Simulation summary

cubic TiV2W (space group #225) by GGA-PBEsol => average volume per atom 14 Å³ per atom